the gas-phase dissociative ionization e⁻ + Si(OMe)3(acac) → Si(OMe)2(acac) + OCH3⁺ (rearranged) + 2 e⁻ (acac: acetylacetonato) was studied in PBE0-D3(BJ)//ωB97X-D3(BJ) (remark: not checked against measurements), where its 0 K thermochemical threshold energy equals 10.12 eV.
Interstitial fluorine diffusion in GaSb (gallium(III) antimonide) (path: the lowest for long-range travel, charge -1) was studied in HSE06 (remark: not checked against measurements), where its lowest eigenvalue of the saddle-point elastic dipole tensor relative to the orientation-averaged ground state (positive for lattice expansion) equals -3.7 eV, its middle eigenvalue of ΔP = P_saddle − ⟨P_ground state⟩, with ⟨ ⟩ the average over orientations (positive for lattice expansion) equals 2.3 eV and its largest eigenvalue of ΔPij = Pij(saddle) − ⟨Pij(ground state)⟩ averaged over orientations (positive for lattice expansion) equals 2.3 eV.
a 5-atom Al cluster on bare TiC(100) (unreacted with the surface) was studied in r²SCAN+rVV10 (remark: this method missed its lab check; a larger cell may hold a lower, longer shape), where its flat-lying to heaped or upright conversion energy equals 0.82 eV.
heavily doped GaSb (F-43m) with 1.56% substitution of Ga by Zn ([Zn] = 2.7×10²⁰ cm⁻³) (neutral dopants in a periodic supercell, lattice constants fixed at the undoped r2SCAN+rVV10 values, without SOC) was studied in LAK on r²SCAN geometries (remark: not checked against measurements), where its position of the L conduction-band minimum relative to Ec before doping equals 0.129 eV, its L-valley energy shift with respect to the CB edge due to doping equals -0.004 eV, its conduction valley offset ΔEΔ from the band edge at k/kX = 0.81 in the undoped crystal equals 0.464 eV and its energy shift upon doping of the conduction valley at 0.81 of the Γ–X distance, measured from the band edge equals -0.005 eV.
InAs (F-43m) (under a constant hydrostatic pressure of 8 GPa, in shear on (111) along [11-2], other stresses relaxed, stress and strain counted from the hydrostatic state) was studied in r2SCAN, where its strain perpendicular to the slip plane at a shear strain of 1.4% equals 0.0 %, its strain perpendicular to the slip plane at a shear strain of 3.5% equals 0.0 %, its strain perpendicular to the slip plane at a shear strain of 7% equals 0.0 %, its strain perpendicular to the slip plane at a shear strain of 10.5% equals 0.0 %, its strain perpendicular to the slip plane at a shear strain of 14% equals -0.1 % and its strain perpendicular to the slip plane at a shear strain of 17.5% equals -0.3 %.
The reaction Ga* + 3 F* + 2 CH3OH(g) → GaF(OCH3)2(g) + 2 HF(g) at the added Ga atom (originally bonded to 6 F) on GaF₃ (011̄2) with one GaF₃ unit added (simulation cell with a 2.01 nm² cross-section parallel to the surface) was studied in ωB97M-V//r²SCAN+rVV10 (remark: r2SCAN+rVV10 missed its lab check on which materials etch), where its overall reaction energy per atom removed equals 3.27 eV.
Within PBEsol, the Sn-decorated (112̄2)[11̄00] symmetric tilt grain boundary in hcp Ru (number of solute atoms per unit GB area = 1.06 nm⁻²) (remark: the same calculation in r2SCAN missed its lab check) is found to have a segregation energy at the most stable site, relative to the most stable site in bulk Ru (negative = bound) of -0.58 eV.
Within r²SCAN ΔSCF, substitutional oxygen on the nitrogen site paired with substitutional scandium on the gallium site in GaN (gallium(III) nitride) (charge +1, atom: N with 3 Ga at 1.94 to 1.95 Å and 1 Sc at 2.06 Å, 2.1 Å from the defect) (remark: such values missed their lab check) is found to have a N 1s core-level shift (CLS) referenced to the ideal bulk crystal of 0.06 eV, an initial-state component of the nitrogen 1s XPS chemical shift, referenced to the defect-free host of 0.04 eV and a final-state contribution to the N 1s core-level shift relative to the perfect crystal of 0.02 eV.
4 H added to a Si vacancy near the interface of a-SiO₂ deposited on a-InGaZnO₄ (1.8 Å deep in a-SiO₂, measured from interface 1) was studied in HISS (remark: one site in one model; includes a wider rearrangement of the stack; not checked against measurements), where its E_bind(4 H) referenced to free atoms, positive for binding, q = +2 for both initial and final states equals 16.88 eV, its E_bind(4 H) referenced to free atoms, positive for binding, q = +1 for both initial and final states equals 17.51 eV, its E_bind(4 H) referenced to free atoms, positive for binding, q = 0 for both initial and final states equals 18.10 eV, its total energy gain from adding 4 free H atoms, with the Fermi level at the top of the valence band of amorphous InGaZnO₄ equals 16.88 eV and its binding energy against dissociation into 4 free H atoms (positive = bound), at EF = EV + Eg/2 of amorphous InGaZnO₄ equals 17.98 eV.
the second transition state in the aqueous cleavage of the Si-O bond of Si(OH)2-O in the ring Si(OH)2O(SiH2O)2 (a cluster model of strained SiO2) by HF with H3PO4 (3 further explicit waters, etchant at 1 mol/L, its parts already together, associative path; at this point: Si-O breaks and H transfer) was studied in B3LYP-D4/C-PCM, where its Si–O(leaving group) distance equals 1.950 Å and its magnitude of the unstable-mode frequency equals 499 cm^-1.
the gas-phase dissociation BMe2(dmae)⁺ (in loosely held pieces) → BMe(dmae) + CH3⁺ (dmae: 2-dimethylaminoethoxo) was studied in ωB97M-V//ωB97X-D3(BJ) (remark: not checked against measurements), where its E_diss at 0 K equals 6.28 eV.
Within r²SCAN-D4//ωB97X-D3(BJ), the MoBr₄···SiCl₃ pre-reaction complex for gas-phase abstraction leading to MoBr₃ + SiBrCl₃ (total spin 3/2) (remark: not checked against measurements) is found to have a ΔH(298 K) relative to separated reactants of -41.5 kJ/mol.